tetragonal (P42/nmc) ZrO2 with Sn on 6.25% of the cation sites, clamped to the polar phase's (001) plane at 0% biaxial strain, in its own lowest orientation, one quasi-random Zr30Sn2O64 cell
functional: r²SCAN+rVV10
effective coordination number of tin: 5.4
mean bond length around Sn: 2.056 angstrom
effective coordination number of zirconium: 6.4
mean bond length around Zr: 2.144 angstrom
effective coordination number of oxygen: 3.1
mean bond length around O: 2.138 angstrom